crystal & symmetry & case & functional & remark & result & expt. \\
\hline
Bi$_{6}$Pb$_{3}$Ca$_{3}$Te$_{16}$ & R$\bar{3}$m & - & r2SCAN+rVV10 & - & volume per atom 34.2 Å³ per atom & - \\
Mg$_{32}$Cs$_{8}$Sb$_{3}$As$_{21}$ & P4/mmm & gap: HSE06, wavelength: 589, thickness: 500 & r2SCAN with independent particles and HSE06's gap, where absorption reaches 1 per μm & by direct transitions alone, 0.44 eV above the indirect gap & photon energy at α = 1 × 10⁴ cm⁻¹ 2.00 eV & - \\
Au$_{3}$ErSm$_{2}$Sb$_{4}$ & I$\bar{4}$2d & - & r2SCAN meta-GGA & - & shear modulus μ 43 GPa; Young's modulus 110 GPa & - \\
TaCo$_{2}$AsO$_{6}$ & R$\bar{3}$ & - & r2SCAN+U+rVV10 & - & volumetric mass density 6.35 g/cm3; energy relative to competing phases 25 meV atom⁻¹ & - \\
Zr$_{2}$CBi$_{2}$ & P6$_{3}$/mmc & - & r2SCAN meta-GGA & - & computed E$_{gap}$ 0.00 eV & - \\
Al$_{2}$BeMgSi$_{2}$N$_{6}$ & Pc & - & r2SCAN meta-GGA & - & heat of formation -1.42 eV/atom & - \\
HfSc$_{2}$O$_{5}$ (110) & Cmc2$_{1}$ & against: GaAs & r2SCAN meta-GGA & - & ionisation energy I at the semilocal level 6.58 eV; electron affinity at the semilocal level 1.37 eV & - \\
Ru$_{2}$VY (100) & Fm$\bar{3}$m & - & r2SCAN meta-GGA & - & surface energy γ 1.70 J m⁻² & - \\
Ti$_{33}$N$_{40}$ & P4/m & - & OFR2 & - & volumetric mass density 4.88 g/cm3; DOS at E$_{F}$ 0.28 per eV per atom & - \\
InAgS$_{2}$ & R$\bar{3}$m & - & r2SCAN meta-GGA & - & volumetric mass density 5.97 g/cm3; energy relative to competing phases 44 meV atom⁻¹; atomisation energy per atom 3.33 eV/atom & InAgS2 (chalcopyrite, I-42d): density 4.97 g/cm³ \\
Tl$_{2}$Zr$_{3}$C$_{2}$ & R$\bar{3}$m & - & r2SCAN meta-GGA & - & volumetric mass density 9.35 g/cm3; energy relative to competing phases 69 meV atom⁻¹; atomisation energy per atom 5.88 eV/atom; DOS at E$_{F}$ 0.29 per eV per atom & - \\
Li4Sr3Si2N6 & C2/m & (201) surface & r2SCAN meta-GGA & - & ionisation energy 2.47 eV & - \\
ZnCu$_{4}$Ni (131) & Cmmm & - & RPBE & relaxed again to a volume 8% larger than its try's & DFT-RPBE adsorption energy E$_{ads}$ of H -0.38 eV & - \\
Sc2Zr3Ge5 & Cmcm & - & r2SCAN meta-GGA & - & mean formation energy of a set of vacancies 1.78 eV & - \\
PbTiSnO6 & P42nm & - & r2SCAN+rVV10 & - & volumetric mass density 7.20 g/cm3; energy relative to competing phases 41 meV atom⁻¹; atomisation energy per atom 5.25 eV/atom & - \\
Sc$_{2}$Sr$_{3}$Si$_{3}$O$_{12}$ (110) & Ia$\bar{3}$d & - & r2SCAN meta-GGA & - & surface energy γ 1.61 J m⁻² & - \\
PdRb$_{2}$GeO$_{4}$ (011) & P2$_{1}$ & - & r2SCAN meta-GGA & may be polar & surface energy γ 0.54 J m⁻² & - \\
IrBa$_{4}$O$_{6}$ & R$\bar{3}$c & - & r2SCAN meta-GGA & - & shear modulus μ 38 GPa; Young's modulus 100 GPa & - \\
SrTi2O5 & Pbam & - & r2SCAN meta-GGA & - & magnetization M 0.00 Bohr magnetons per atom & - \\
Al2Hf3N6 & R-3m & - & r2SCAN+rVV10 & - & heat of formation -1.74 eV/atom & - \\
OsC$_{2}$O$_{2}$I$_{2}$ & Pbca & - & r2SCAN+rVV10 & - & computed E$_{gap}$ 2.37 eV & - \\
CdTb$_{2}$S$_{4}$ (010) & Pnma & alternative termination & r2SCAN meta-GGA & may be polar & surface energy γ 0.89 J m⁻² & - \\
NiFeSi$_{2}$ (001) & P2$_{1}$ & - & r2SCAN meta-GGA & - & surface energy γ 1.83 J m⁻² & - \\
BaAlTaO5 & Cmce & - & r2SCAN meta-GGA & - & volume per atom 13.2 Å³ per atom & - \\